Relaxed structures from a DFT study of Mn on Ga's site at the Ga core of the Lomer edge dislocation in GaAs (F-43m)

They can include metastable forms and reference structures, such as a clean host or a free molecule. Learned potentials proposed many of the starting structures, and made any amorphous part.

The defect in the dipole's cell (As280Ga279Mn, charge +2, net moment 2 μB), relaxed in r2SCAN:
560
Lattice="19.9079 -20.1493 -2.0116 19.9108 20.1493 1.9971 0 0 16.0337" pbc="T T T"
Ga 19.95 -18.004 -0.007
As 22.045 -16.567 -0.01
As 18.073 -16.511 -0.007
Ga 20.444 -12.252 -0.007
Ga 24.436 -12.285 -0.009
Ga 16.549 -12.142 -0.006
Ga 12.634 -11.984 -0.004
As 26.512 -10.884 -0.01
As 18.534 -10.755 -0.006
As 22.456 -10.815 -0.009
As 10.615 -10.68 -0.005
As 14.637 -10.678 -0.005
Ga 8.612 -6.682 -0.006
Ga 12.604 -6.674 -0.006
Ga 16.507 -6.568 -0.006
Ga 20.372 -6.478 -0.009
Ga 24.379 -6.469 -0.009
Ga 28.468 -6.378 -0.01
Ga 32.582 -6.378 -0.011
As 10.604 -5.339 0.045
As 6.721 -5.226 0.005
As 14.503 -5.225 0.003
As 18.354 -5.035 -0.006
As 22.316 -5.026 -0.008
As 26.355 -4.975 -0.009
As 34.694 -4.975 -0.011
As 30.525 -4.855 -0.01
Ga 9.401 -1.213 0.05
Ga 11.826 -1.217 0.047
Ga 5.543 -0.822 0.007
Ga 15.684 -0.821 0.002
Ga 1.537 -0.743 0.001
Ga 19.692 -0.742 -0.005
Ga 23.728 -0.699 -0.008
Ga 37.322 -0.699 -0.013
Ga 27.82 -0.622 -0.009
Ga 33.231 -0.622 -0.011
As 19.55 -19.401 1.998
Ga 18.293 -15.096 1.997
Ga 22.26 -15.143 1.995
As 20.33 -13.674 1.996
As 24.35 -13.742 1.993
As 16.476 -13.517 1.999
Ga 18.537 -9.363 1.998
Ga 22.46 -9.369 1.995
Ga 26.502 -9.393 1.994
Ga 30.525 -9.4 1.993
Ga 10.614 -9.342 1.998
Ga 14.633 -9.33 1.994
As 8.612 -8.019 2.004
As 12.616 -8.016 2.003
As 16.581 -7.932 2
As 20.473 -7.9 1.997
As 24.465 -7.929 1.995
As 28.512 -7.875 1.994
Ga 6.823 -3.861 2.01
Ga 14.405 -3.863 2.009
Ga 18.17 -3.626 2
Ga 22.135 -3.597 1.997
Ga 26.223 -3.52 1.995
Ga 34.827 -3.521 1.993
Ga 30.526 -3.361 1.994
As 8.779 -2.516 2.015
As 12.448 -2.517 2.014
As 5.107 -2.211 2.007
As 16.119 -2.21 2.003
As 20.052 -2.146 1.999
As 24.06 -2.116 1.997
As 36.988 -2.116 1.992
As 28.224 -2.023 1.995
As 32.826 -2.023 1.993
Ga 8.194 1.912 2.006
Ga 13.036 1.912 2.005
Ga 4.055 2.096 2.004
Ga 17.176 2.097 1.998
Ga 21.19 2.145 1.997
Ga 25.128 2.204 1.997
Ga 35.924 2.205 1.991
Ga 28.792 2.68 1.995
Ga 32.26 2.68 1.994
As 10.615 3.109 2
As 6.245 3.461 1.997
As 14.985 3.46 1.996
As 19.094 3.582 1.997
As 23.067 3.637 1.997
As 26.769 3.932 1.995
As 34.282 3.932 1.993
As 30.526 4.277 1.994
Ga 8.602 7.722 2.001
Ga 12.631 7.722 2
Ga 16.705 7.863 1.999
Ga 20.698 7.897 1.997
Ga 24.592 8.006 1.995
Ga 28.508 8.165 1.994
As 10.617 9.245 2.001
As 14.629 9.265 2
As 18.685 9.333 1.999
As 22.607 9.394 1.996
As 26.504 9.471 1.993
Ga 24.629 13.581 1.995
Ga 16.762 13.679 1.999
Ga 20.767 13.67 1.996
As 18.823 15.123 1.998
As 22.784 15.114 1.997
Ga 10.613 -4.01 2.064
Ga 19.948 -18.001 4.003
As 22.043 -16.564 4.001
As 18.071 -16.508 4.003
Ga 20.444 -12.252 4.001
Ga 24.437 -12.288 3.999
Ga 16.548 -12.139 4.001
Ga 12.633 -11.98 4.004
As 26.512 -10.885 3.999
As 18.535 -10.754 4.002
As 22.457 -10.816 3.999
As 10.615 -10.675 4.006
As 14.636 -10.673 4.001
Ga 8.619 -6.676 4.006
Ga 12.608 -6.676 4.009
Ga 16.509 -6.566 4.005
Ga 20.377 -6.479 4.001
Ga 24.383 -6.47 4
Ga 28.47 -6.378 3.998
Ga 32.581 -6.378 3.998
As 10.614 -5.38 4.029
As 6.718 -5.225 4.008
As 14.511 -5.225 4.008
As 18.362 -5.037 4.003
As 22.322 -5.027 4.001
As 26.358 -4.975 3.999
As 34.691 -4.976 3.997
As 30.525 -4.855 3.998
Ga 9.395 -1.224 4.019
Ga 11.834 -1.225 4.018
Ga 5.542 -0.818 4.011
Ga 15.685 -0.817 4.007
Ga 1.532 -0.741 4.01
Ga 19.697 -0.741 4.003
Ga 23.731 -0.699 4.001
Ga 37.319 -0.698 3.996
Ga 27.821 -0.622 4
Ga 33.23 -0.621 3.997
As 7.742 0.532 4.007
As 13.486 0.532 4.007
As 3.671 0.697 4.009
As 17.558 0.698 4.003
As 21.589 0.748 4.002
As 25.624 0.818 4.001
As 35.427 0.82 3.996
As 29.282 1.345 4
As 31.769 1.345 3.999
Ga 10.616 4.642 4.006
Ga 6.409 4.909 4.005
Ga 14.823 4.908 4.003
Ga 18.881 5.006 4.001
Ga 22.849 5.052 4.001
Ga 26.678 5.303 3.999
Ga 34.374 5.304 3.997
Ga 30.526 5.575 3.998
As 8.583 6.215 4.005
As 12.65 6.214 4.004
As 16.79 6.406 4.002
As 20.811 6.474 4.001
As 24.665 6.632 3.999
As 28.516 6.836 3.999
As 32.536 6.836 3.998
Ga 14.639 10.756 4.004
Ga 18.682 10.779 4.003
Ga 22.604 10.786 4
Ga 26.505 10.816 3.993
As 16.676 12.219 4.003
As 20.667 12.248 4.001
As 24.559 12.217 4
As 12.63 12.274 4.005
Ga 22.968 16.522 4.004
Ga 19.005 16.552 4.003
As 21.086 18.003 4.003
As 19.55 -19.402 6.006
Ga 18.291 -15.093 6.007
Ga 22.259 -15.143 6.006
As 20.329 -13.673 6.006
As 24.349 -13.741 6.005
As 16.474 -13.512 6.009
Ga 18.539 -9.363 6.007
Ga 22.462 -9.371 6.004
Ga 26.503 -9.394 6.003
Ga 30.525 -9.4 6.002
Ga 10.615 -9.332 6.009
Ga 14.636 -9.334 6.009
As 8.603 -8.021 6.009
As 12.627 -8.021 6.011
As 16.584 -7.934 6.008
As 20.477 -7.902 6.005
As 24.467 -7.93 6.004
As 28.512 -7.875 6.003
Ga 10.615 -4.018 6.01
Ga 6.832 -3.859 6.01
Ga 14.398 -3.859 6.009
Ga 18.17 -3.625 6.006
Ga 22.137 -3.597 6.005
Ga 26.224 -3.52 6.003
Ga 34.827 -3.521 6.001
Ga 30.526 -3.362 6.002
As 8.786 -2.514 6.009
As 12.444 -2.515 6.01
As 5.111 -2.213 6.011
As 16.118 -2.212 6.007
As 20.054 -2.146 6.006
As 24.062 -2.117 6.005
As 36.988 -2.117 6
As 28.225 -2.023 6.003
As 32.826 -2.023 6.001
Ga 8.189 1.922 6.009
Ga 13.042 1.922 6.009
Ga 4.052 2.101 6.012
Ga 17.179 2.101 6.007
Ga 21.193 2.148 6.006
Ga 25.129 2.205 6.006
Ga 35.923 2.206 6
Ga 28.792 2.682 6.004
Ga 32.259 2.682 6.003
As 10.615 3.112 6.009
As 6.241 3.468 6.01
As 14.989 3.467 6.009
As 19.097 3.585 6.007
As 23.07 3.64 6.007
As 26.77 3.934 6.004
As 34.281 3.934 6.002
As 30.526 4.279 6.003
Ga 8.602 7.722 6.01
Ga 12.631 7.721 6.008
Ga 16.704 7.861 6.007
Ga 20.698 7.896 6.005
Ga 24.592 8.008 6.002
Ga 28.508 8.168 6.002
As 10.617 9.244 6.009
As 14.629 9.264 6.008
As 18.684 9.332 6.007
As 22.607 9.395 6.004
As 26.505 9.475 6
Ga 24.631 13.584 6.005
Ga 16.759 13.679 6.008
Ga 20.764 13.67 6.007
As 18.818 15.122 6.007
As 22.778 15.111 6.006
Ga 19.95 -18.003 8.011
As 22.046 -16.567 8.01
As 18.072 -16.51 8.01
Ga 20.444 -12.251 8.011
Ga 24.436 -12.285 8.009
Ga 16.548 -12.139 8.016
Ga 12.633 -11.98 8.014
As 26.512 -10.884 8.008
As 18.534 -10.753 8.012
As 22.456 -10.815 8.009
As 10.615 -10.674 8.013
As 14.635 -10.672 8.017
Ga 8.622 -6.676 8.011
Ga 12.611 -6.675 8.013
Ga 16.51 -6.565 8.011
Ga 20.378 -6.479 8.009
Ga 24.383 -6.47 8.008
Ga 28.47 -6.378 8.007
Ga 32.581 -6.378 8.006
As 10.616 -5.379 7.993
As 6.72 -5.224 8.011
As 14.512 -5.224 8.01
As 18.363 -5.038 8.009
As 22.323 -5.028 8.009
As 26.359 -4.975 8.007
As 34.692 -4.976 8.005
As 30.525 -4.855 8.006
Ga 9.396 -1.224 8
Ga 11.835 -1.224 8
Ga 5.544 -0.818 8.011
Ga 15.687 -0.817 8.007
Ga 1.534 -0.742 8.016
Ga 19.698 -0.742 8.01
Ga 23.732 -0.699 8.009
Ga 37.319 -0.699 8.004
Ga 27.821 -0.622 8.008
Ga 33.23 -0.621 8.006
As 7.744 0.532 8.011
As 13.487 0.532 8.011
As 3.672 0.697 8.016
As 17.56 0.698 8.01
As 21.59 0.747 8.01
As 25.625 0.818 8.01
As 35.427 0.819 8.004
As 29.283 1.344 8.007
As 31.769 1.345 8.006
Ga 10.616 4.642 8.012
Ga 6.408 4.91 8.016
Ga 14.824 4.91 8.014
Ga 18.882 5.006 8.012
Ga 22.85 5.055 8.011
Ga 26.678 5.305 8.008
Ga 34.374 5.306 8.006
Ga 30.526 5.578 8.007
As 8.583 6.215 8.015
As 12.65 6.215 8.014
As 16.792 6.407 8.014
As 20.812 6.476 8.012
As 24.667 6.637 8.01
As 28.516 6.839 8.008
As 32.536 6.839 8.006
Ga 14.639 10.755 8.013
Ga 18.68 10.777 8.012
Ga 22.603 10.786 8.009
Ga 26.505 10.815 8.008
As 16.675 12.218 8.012
As 20.664 12.247 8.01
As 24.557 12.216 8.008
As 12.63 12.274 8.013
Ga 22.97 16.523 8.009
Ga 19.005 16.552 8.011
As 21.087 18.003 8.01
As 19.554 -19.404 10.015
Ga 18.293 -15.096 10.015
Ga 22.26 -15.142 10.014
As 20.33 -13.674 10.014
As 24.349 -13.74 10.013
As 16.476 -13.517 10.017
Ga 18.537 -9.363 10.017
Ga 22.459 -9.369 10.013
Ga 26.503 -9.393 10.012
Ga 30.525 -9.399 10.011
Ga 10.616 -9.34 10.021
Ga 14.634 -9.33 10.025
As 8.615 -8.013 10.019
As 12.617 -8.016 10.018
As 16.582 -7.932 10.016
As 20.473 -7.9 10.015
As 24.465 -7.929 10.013
As 28.512 -7.875 10.011
Ga 10.616 -4.006 9.955
Ga 6.827 -3.861 10.01
Ga 14.407 -3.86 10.008
Ga 18.173 -3.627 10.012
Ga 22.137 -3.597 10.013
Ga 26.224 -3.52 10.011
Ga 34.828 -3.521 10.009
Ga 30.526 -3.362 10.01
As 8.782 -2.513 10.006
As 12.451 -2.514 10.006
As 5.111 -2.211 10.015
As 16.123 -2.21 10.011
As 20.055 -2.146 10.014
As 24.061 -2.117 10.013
As 36.99 -2.117 10.008
As 28.225 -2.023 10.012
As 32.827 -2.023 10.01
Ga 8.194 1.913 10.012
Ga 13.037 1.914 10.01
Ga 4.055 2.097 10.021
Ga 17.177 2.097 10.015
Ga 21.191 2.146 10.014
Ga 25.129 2.204 10.014
Ga 35.923 2.206 10.008
Ga 28.792 2.681 10.011
Ga 32.259 2.681 10.01
As 10.616 3.109 10.018
As 6.246 3.462 10.023
As 14.986 3.462 10.021
As 19.095 3.582 10.017
As 23.068 3.638 10.015
As 26.769 3.933 10.012
As 34.282 3.934 10.01
As 30.526 4.279 10.01
Ga 8.602 7.723 10.019
Ga 12.631 7.722 10.018
Ga 16.705 7.863 10.018
Ga 20.698 7.897 10.016
Ga 24.594 8.011 10.017
Ga 28.508 8.169 10.013
As 10.617 9.245 10.018
As 14.629 9.265 10.017
As 18.685 9.333 10.017
As 22.607 9.396 10.014
As 26.507 9.477 10.017
Ga 24.633 13.584 10.011
Ga 16.76 13.679 10.016
Ga 20.765 13.67 10.014
As 18.819 15.122 10.015
As 22.779 15.111 10.013
Ga 19.95 -18.003 12.019
As 22.045 -16.565 12.017
As 18.073 -16.511 12.018
Ga 20.444 -12.252 12.018
Ga 24.436 -12.285 12.016
Ga 16.549 -12.143 12.022
Ga 12.633 -11.984 12.022
As 26.512 -10.884 12.016
As 18.534 -10.755 12.02
As 22.456 -10.815 12.017
As 10.615 -10.68 12.022
As 14.637 -10.678 12.024
Ga 8.626 -6.67 12.028
Ga 12.614 -6.675 12.027
Ga 16.512 -6.569 12.021
Ga 20.374 -6.478 12.02
Ga 24.38 -6.469 12.017
Ga 28.469 -6.378 12.016
Ga 32.582 -6.378 12.015
As 10.623 -5.329 11.981
As 6.725 -5.225 12.015
As 14.51 -5.225 12.013
As 18.357 -5.035 12.019
As 22.318 -5.026 12.018
As 26.356 -4.975 12.016
As 34.694 -4.975 12.014
As 30.525 -4.855 12.014
Ga 9.404 -1.213 11.974
Ga 11.83 -1.211 11.971
Ga 5.545 -0.822 12.015
Ga 15.686 -0.822 12.01
Ga 1.538 -0.742 12.024
Ga 19.694 -0.742 12.017
Ga 23.729 -0.699 12.017
Ga 37.323 -0.698 12.012
Ga 27.82 -0.622 12.016
Ga 33.232 -0.621 12.014
As 7.735 0.526 12.029
As 13.498 0.529 12.027
As 3.675 0.694 12.027
As 17.557 0.694 12.022
As 21.586 0.745 12.019
As 25.623 0.817 12.018
As 35.429 0.818 12.012
As 29.282 1.344 12.015
As 31.769 1.345 12.014
Ga 10.616 4.643 12.02
Ga 6.408 4.912 12.024
Ga 14.824 4.911 12.022
Ga 18.881 5.007 12.02
Ga 22.848 5.053 12.019
Ga 26.678 5.303 12.016
Ga 34.374 5.304 12.014
Ga 30.526 5.575 12.015
As 8.583 6.215 12.023
As 12.65 6.215 12.022
As 16.791 6.408 12.022
As 20.811 6.475 12.02
As 24.665 6.631 12.017
As 28.516 6.835 12.015
As 32.536 6.836 12.014
Ga 14.64 10.756 12.022
Ga 18.683 10.779 12.021
Ga 22.605 10.787 12.019
Ga 26.51 10.82 12.025
As 16.677 12.219 12.021
As 20.668 12.249 12.02
As 24.56 12.217 12.016
As 12.63 12.274 12.022
Ga 22.971 16.522 12.015
Ga 19.007 16.552 12.019
As 21.089 18.003 12.018
As 19.553 -19.404 14.022
Ga 18.293 -15.096 14.023
Ga 22.26 -15.142 14.022
As 20.33 -13.674 14.022
As 24.349 -13.74 14.02
As 16.476 -13.518 14.025
Ga 18.537 -9.364 14.024
Ga 22.46 -9.37 14.021
Ga 26.503 -9.393 14.02
Ga 30.525 -9.399 14.019
Ga 10.615 -9.343 14.025
Ga 14.632 -9.333 14.026
As 8.612 -8.018 14.025
As 12.618 -8.017 14.027
As 16.581 -7.934 14.025
As 20.473 -7.901 14.022
As 24.465 -7.929 14.021
As 28.512 -7.875 14.02
Mn 10.614 -4.149 14.033
Ga 6.901 -3.892 14.028
Ga 14.329 -3.891 14.023
Ga 18.126 -3.631 14.023
Ga 22.116 -3.597 14.022
Ga 26.216 -3.521 14.02
Ga 34.835 -3.521 14.018
Ga 30.526 -3.364 14.019
As 8.905 -2.542 14.03
As 12.324 -2.544 14.021
As 5.187 -2.217 14.028
As 16.043 -2.215 14.024
As 20.017 -2.149 14.023
As 24.046 -2.118 14.021
As 37.003 -2.118 14.017
As 28.22 -2.024 14.02
As 32.831 -2.024 14.018
Ga 8.192 1.919 14.026
Ga 13.038 1.919 14.025
Ga 4.054 2.1 14.029
Ga 17.177 2.1 14.024
Ga 21.191 2.146 14.022
Ga 25.128 2.204 14.022
Ga 35.924 2.205 14.016
Ga 28.792 2.68 14.02
Ga 32.259 2.68 14.019
As 10.615 3.11 14.026
As 6.244 3.465 14.028
As 14.987 3.464 14.026
As 19.095 3.583 14.024
As 23.068 3.637 14.023
As 26.769 3.932 14.02
As 34.282 3.932 14.018
As 30.526 4.278 14.019
Ga 8.602 7.723 14.027
Ga 12.631 7.722 14.026
Ga 16.705 7.863 14.025
Ga 20.697 7.897 14.023
Ga 24.592 8.006 14.022
Ga 28.508 8.165 14.02
As 10.617 9.245 14.026
As 14.629 9.265 14.025
As 18.685 9.333 14.025
As 22.607 9.394 14.022
As 26.504 9.47 14.022
Ga 24.633 13.58 14.022
Ga 16.763 13.679 14.025
Ga 20.769 13.671 14.025
As 18.825 15.123 14.024
As 22.787 15.113 14.022
As 7.732 0.526 16.023
As 13.494 0.524 16.021
As 3.673 0.694 16.03
As 17.556 0.694 16.025
As 21.585 0.745 16.026
As 25.622 0.817 16.026
As 35.429 0.818 16.02
As 29.282 1.344 16.024
As 31.769 1.344 16.023
Ga 10.616 4.642 16.031
Ga 6.408 4.912 16.032
Ga 14.825 4.912 16.029
Ga 18.881 5.007 16.028
Ga 22.848 5.052 16.027
Ga 26.677 5.302 16.024
Ga 34.375 5.303 16.022
Ga 30.526 5.574 16.024
As 8.583 6.215 16.031
As 12.649 6.215 16.03
As 16.791 6.408 16.029
As 20.811 6.474 16.027
As 24.665 6.63 16.025
As 28.515 6.834 16.024
As 32.536 6.834 16.023
Ga 14.639 10.756 16.029
Ga 18.682 10.778 16.029
Ga 22.604 10.785 16.026
Ga 26.508 10.815 16.023
As 16.676 12.219 16.029
As 20.667 12.247 16.027
As 24.56 12.215 16.025
As 12.63 12.274 16.03
Ga 23.015 16.517 16.026
Ga 19.026 16.552 16.028
As 21.124 18 16.027
